YGaO2Se in P4mm, tetragonal was studied in DD-r2SCANH, where its calculated energy band gap equals 2.87 eV.
Within DFT (PBEsol), rock-salt InN in Fm-3m, cubic (+4.5% shear strain between [110] and [001]) is found to have a DOS within ~0.2 eV of E_F of 0.018 states/eV per atom, an E_strained − E_unstrained of 9.860 meV/atom and a shear stress σ_s of 5.620 GPa.